Calculated properties

crystal  space group  system  method  remark  result
TaMoN₂ (tantalum molybdenum nitride)  Imm2  [010] axis strained uniaxially by -2.4%  PET-OMAD-S (machine-learned potential)  -  energy relative to the unstrained cell 10.10 meV/atom; uniaxial stress, positive in tension -13.07 GPa
ordered Sc₀.₅Al₀.₅N  Pna2₁  (100) in-plane biaxial strain of -2.25%  DFT-PBEsol  -  energy relative to the unstrained cell 5.355 meV/atom; mean in-plane stress, positive in tension -3.179 GPa
ScAl₃O₆ (scandium aluminum oxide)  Cm  (100) in-plane biaxial strain of +3.6%  CHGNet 0.3.0 (machine-learned potential)  -  energy relative to the unstrained cell 19.54 meV/atom; mean in-plane stress, positive in tension 8.082 GPa
γ-CuBr  F4̄3m  (001) in-plane biaxial strain of +2%  DFT-r2SCAN  -  energy relative to the unstrained cell 1.631 meV/atom; mean in-plane stress, positive in tension 0.585 GPa
ordered Ba₀.₅Sr₀.₅HfO₃  P4/mmm  (001) in-plane biaxial strain of -2%  DFT-PBE  -  energy relative to the unstrained cell 14.73 meV/atom; mean in-plane stress, positive in tension -8.282 GPa
Cd₃Hg₂Zn₂Te₇ (cadmium mercury zinc telluride)  R3m  (0001) in-plane biaxial strain of +0.75%  Stillinger-Weber (force field)  -  energy relative to the unstrained cell 0.965 meV/atom; mean in-plane stress, positive in tension 0.633 GPa
TaVCN  P31m  +1.5% strain along the [112̄0] axis, no transverse cell relaxation  PET-OMat-S (machine-learned potential)  -  energy relative to the unstrained cell 3.915 meV/atom; uniaxial stress, positive in tension 8.179 GPa
ordered W₀.₇₅Mo₀.₂₅S₂  P6̄m2  (0001) in-plane biaxial strain of -4.5%  PET-MAD-S 1.6+D3(BJ) (machine-learned potential)  -  energy relative to the unstrained cell 73.02 meV/atom; mean in-plane stress, positive in tension -14.98 GPa
Ga₂AlN₃ (gallium aluminum nitride)  P3m1  [0001] axis strained uniaxially by +2.4%  SevenNet-0 (machine-learned potential)  -  energy relative to the unstrained cell 6.588 meV/atom; uniaxial stress, positive in tension 7.732 GPa
AlB₂P₃  P3m1  [0001] axis strained uniaxially by +0.5%  PET-OMAD-S (machine-learned potential)  -  energy relative to the unstrained cell 0.322 meV/atom; uniaxial stress, positive in tension 1.388 GPa
Se  P3₁21  [0001] axis strained uniaxially by +1.5%  PBEsol+D3(BJ)  -  energy relative to the unstrained cell 1.395 meV/atom; uniaxial stress, positive in tension 1.339 GPa
LiScS2  R-3m  -3% biaxial strain in the (0001) plane  DFT-r2SCAN  -  energy relative to the unstrained cell 17.25 meV/atom; mean in-plane stress, positive in tension -5.382 GPa
Zr₃Si₃N₈  R3̄m  [112̄0] axis strained uniaxially by +1.5%  DFT-PBEsol  -  energy relative to the unstrained cell 1.495 meV/atom; uniaxial stress, positive in tension 2.927 GPa
Mo₃S₄Te₂  -  sheet, -1.6% uniaxial strain along the shortest lattice vector  Stillinger-Weber (force field)  -  energy relative to the unstrained cell 2.042 meV/atom; uniaxial stress, positive in tension -1.321 N/m
ordered Hf₀.₂₅Ti₀.₇₅O₂  C222  [100] axis strained uniaxially by +0.75%  GFN1-xTB (tight binding)  -  energy relative to the unstrained cell 0.302 meV/atom; uniaxial stress, positive in tension 1.205 GPa
LaSiGeTaO₈  I4̄m2  (100) in-plane biaxial strain of -1.5%  DFT-PBEsol  doubtful  energy relative to the unstrained cell 8.500 meV/atom
ScBiSb2Se2Te4  -  sheet, +1.5% uniaxial strain along a shortest lattice vector  PET-MAD-S 1.6+D3(BJ) (machine-learned potential)  -  energy relative to the unstrained cell 1.175 meV/atom; uniaxial stress, positive in tension 0.807 N/m
polar orthorhombic ZrO₂  -  [001] axis strained uniaxially by +1.2%  PET-OMAD-S (machine-learned potential)  -  energy relative to the unstrained cell 1.602 meV/atom; uniaxial stress, positive in tension 3.839 GPa
Sr3HfZr2O9  P4/mmm  -1% uniaxial strain along [001]  revTPSS  -  energy relative to the unstrained cell 1.636 meV/atom; uniaxial stress, positive in tension -3.354 GPa
Zr₂CS MAX phase  P6₃/mmc  under biaxial strain of +2.4% in the (112̄0) plane, other dimensions fixed  PET-OMAD-S (machine-learned potential)  -  energy relative to the unstrained cell 19.75 meV/atom; mean in-plane stress, positive in tension 8.282 GPa
rutile SnO₂  P4₂/mnm  [001] axis strained uniaxially by +1.5%  DFT (LDA)  -  energy relative to the unstrained cell 2.531 meV/atom; uniaxial stress, positive in tension 4.654 GPa
GaSb-I  -  [111] axis strained uniaxially by -1.5%  DFT-PBEsol  -  energy relative to the unstrained cell 1.810 meV/atom; uniaxial stress, positive in tension -1.359 GPa
ordered Ge₀.₂Si₀.₈  R3̄m  (0001) in-plane biaxial strain of -1%  Tersoff (force field)  -  energy relative to the unstrained cell 2.728 meV/atom; mean in-plane stress, positive in tension -2.150 GPa
P₂Se₃  P2₁/c  [100] axis strained uniaxially by +2.4%  PBE+D3(BJ)  -  energy relative to the unstrained cell 2.063 meV/atom; uniaxial stress, positive in tension 1.301 GPa
MgSiO3  Pbcn  -1.5% biaxial strain in the (010) plane  MACE-MPA-0 (machine-learned potential)  -  energy relative to the unstrained cell 3.490 meV/atom; mean in-plane stress, positive in tension -3.393 GPa
TiO2(B)  C2/m  +3.6% uniaxial strain along [001]  GFN1-xTB (tight binding)  -  energy relative to the unstrained cell 7.381 meV/atom; uniaxial stress, positive in tension 5.927 GPa
ScInGa₂O₆ (scandium indium gallium oxide)  R3  (0001) in-plane biaxial strain of -1.5%  PET-OMAD-S (machine-learned potential)  -  energy relative to the unstrained cell 5.814 meV/atom; mean in-plane stress, positive in tension -5.841 GPa
1T-HfSe₂  P3̄m1  applied [112̄0]–[0001] shear of +2.4%  PBE+D3(BJ)  -  energy relative to the unstrained cell 0.622 meV/atom; shear stress 0.361 GPa
ordered ZnSn₀.₅Ge₀.₅O₃  R3  (0001) in-plane biaxial strain of -1%  rigid-ion Morse (force field)  -  energy relative to the unstrained cell 2.764 meV/atom; mean in-plane stress, positive in tension -4.289 GPa
ZnTe  F-43m  -0.8% uniaxial strain along [001]  bond-order (force field)  -  energy relative to the unstrained cell 0.226 meV/atom; uniaxial stress, positive in tension -0.327 GPa
CaHfNi4Si4  C2/m  +2% uniaxial strain along [100]  PET-OMat-S (machine-learned potential)  -  energy relative to the unstrained cell 2.668 meV/atom; uniaxial stress, positive in tension 2.961 GPa
Hf2ZrNbO8  Pmm2  -0.75% biaxial strain in the (001) plane  DFT-PBE  -  energy relative to the unstrained cell 2.381 meV/atom; mean in-plane stress, positive in tension -4.296 GPa